rock-salt lead selenide [Fm3̄m, no. 225], substitutional Pd impurity at the Pb site, 1-in-16 replacement by r2SCAN → lattice constant a 6.129 Å, mean distance from the doped site to its 6 nearest neighbours 2.822 Å, change in volume per atom -2.338 %
Pb4SSeTe2 [C2/m], (010) surface, 4.4 Å film by r2SCAN → surface energy 0.2 J/m²
purple plague (AuAl₂) [Fm3̄m, no. 225], substitutional Si impurity at the Al site, 1-in-16 replacement by PBEsol → substitution energy 0.7 eV
Ru2RhNi2Al5 [P4mm], (110) surface, 6.3 Å film by vdW-DF-C09 → work function 4.8 eV
Fr₂ScAgCl₆ (francium scandium silver chloride) [Fm3̄m, no. 225], (110) face, slab thickness = 14.7 Å by PET-MAD-S 1.6+D3(BJ) (machine-learned potential) → surface energy 0.3 J/m²
Nb3Al2C [P4132], (001) surface, 7.1 Å film by MACE-MPA-0 (machine-learned potential) → surface energy 2.3 J/m²
HfTi₂Si₂ (hafnium titanium silicide) [P4/mbm, no. 127], (100) face, slab thickness = 6.9 Å by HSE12s → calculated band gap 0.0 eV
Hf₄RhPd₃ intermetallic [Pm, no. 6], substitutional Zn impurity at the Pd site (site 2 of 3), 1-in-12 replacement by r2SCAN → density of states within about 0.4 eV of the Fermi level 0.718 states/eV per atom
L12 Fe₃Pt [Pm3̄m, no. 221], substitutional Ru impurity at the Pt site, 1-in-8 replacement by r2SCAN → substitution energy 1.4 eV
aluminum antimonide [F4̄3m, no. 216], substitutional Cr impurity at the Al site, 1-in-16 replacement by r2SCAN → net spin moment of the cell 3 μB, largest spin moment on one atom 3.585 μB
Sc₂NbZn intermetallic [P4/mmm, no. 123], neutral antisite Sc on the Nb sublattice, 32-atom host supercell by PBEsol → density of states within about 0.4 eV of the Fermi level 0.946 states/eV per atom
TiRh₃ intermetallic [Pm3̄m, no. 221], substitutional Y impurity at the Rh site, 1-in-24 replacement by PBEsol → density of states within about 0.4 eV of the Fermi level 0.844 states/eV per atom
Ca8Mg2In [Imm2], (010) surface, 8.8 Å film by HSE03 → calculated band gap 0.0 eV
TiTaNiAu intermetallic [P4mm, no. 99] by LDA (remark: doubtful: it includes the strain energy of another functional's geometry) → energy of formation -0.4 eV per atom
FeRh₄AuGa₂ intermetallic [P4/mmm, no. 123], neutral Au vacancy, pure-element reservoirs, 32-atom supercell by WC (remark: doubtful: it includes the strain energy of another functional's geometry) → defect formation energy 1.4 eV
B2 IrAl [Pm3̄m, no. 221], substitutional Sc impurity at the Ir site, 1-in-16 replacement by LDA → density of states within about 0.4 eV of the Fermi level 0.428 states/eV per atom
V₃Cr₂Ru intermetallic [P4/mmm, no. 123], (101) face, slab thickness = 11.0 Å by r2SCAN → work function 3.9 eV
Be₂Si₂As₃P [C2, no. 5] by HSE06 → shear modulus (Hill average) 67.38 GPa, Young's modulus (Hill average) 161.4 GPa, energy of mixing from BeSiP2 and BeSiAs2 in the I-42d structure 4.215 meV/atom, Poisson's ratio (Hill average) 0.198, longitudinal speed of sound in a polycrystal 6.904 km/s, transverse speed of sound in a polycrystal 4.238 km/s
lithium niobate-type magnesium titanate, substitutional Zn impurity at the Mg site, 1-in-8 replacement by HSE06 → lattice constant a 5.063 Å, lattice constant c 13.70 Å, mean distance from the doped site to its 6 nearest neighbours 2.128 Å, change in volume per atom 0.146 %
AgIn intermetallic [P2₁/m, no. 11], (100) face, slab thickness = 13.0 Å by MS-PBEl → work function 3.9 eV
Ga₃PAs₂ [C2, no. 5], (100) face, slab thickness = 17.8 Å by MS0 → electron affinity 4.0 eV
fluorite-type AuIn₂, substitutional Lu impurity at the In site, 1-in-16 replacement by r2SCAN → density of states within about 0.4 eV of the Fermi level 0.333 states/eV per atom
In₄AlPSb₄ [Imm2, no. 44], (100) face, slab thickness = 6.7 Å by r²SCAN+SOC → electron affinity 4.4 eV
CaCu₂Si (calcium copper silicide) [P6₃/mmc, no. 194], substitutional Ag impurity at the Cu site, 1-in-16 replacement by HSE12s (remark: doubtful) → density of states within about 0.4 eV of the Fermi level 0.248 states/eV per atom
La₂MnIr₃ intermetallic [R3̄m, no. 166] by PBEsol+DMFT → largest lasting moment of a d shell in the paramagnet 3.385 μB, largest instantaneous moment of a d shell 3.596 μB
FrLiWO4 [I-4], neutral Li vacancy, 28-atom cell by r2SCAN → net spin moment of the cell 1 μB, largest spin moment on one atom 0.088 μB
Ru5Al6 [C2/m], neutral Al vacancy (6-fold site), 33-atom cell, Al-rich by HSE06 (remark: doubtful: it includes the strain energy of another functional's geometry) → defect formation energy 4.5 eV
germanium diselenide [I4̄2d, no. 122], substitutional Li impurity at the Ge site, 1-in-10 replacement by PET-OMat-S+D3(BJ) (machine-learned potential) (remark: doubtful: it relaxed to a cell whose proportions differ from the given one's by over 8%) → substitution energy 1.0 eV
Ag2Zn4AlGaO8 [Amm2] by HSE06 → calculated band gap 1.7 eV
Zr₄FeGa intermetallic [P4/mcc, no. 124], neutral C in an interstitial position, 24-atom host supercell by HISS → density of states within about 0.4 eV of the Fermi level 0.747 states/eV per atom
LaAuN (lanthanum gold nitride) [P4/nmm, no. 129] by HSE06 (remark: doubtful: it includes the strain energy of another functional's geometry) → energy of formation -0.9 eV per atom
Al₅S₈ (aluminum sulfide) [F4̄3m, no. 216], (001) face, slab thickness = 9.8 Å by PBEsol → surface energy 0.2 J/m²